First-principles data

an NbOI2-type monolayer of NbOI2, at +2% strain along the halogen-bridged axis with the other axis held, uniform polarization reversal at fixed lattice, s is the path length over all atoms / r2SCAN+rVV10 (remark: not checked against measurements) / ΔE at s = 0.04 Å: 2.1 meV per 8-atom cell / ΔE at s = 0.08 Å: 7.5 meV per 8-atom cell / ΔE at s = 0.12 Å: 10.5 meV per 8-atom cell / ΔE at s = 0.16 Å: 6.5 meV per 8-atom cell / ΔE at s = 0.21 Å: 3.2 meV per 8-atom cell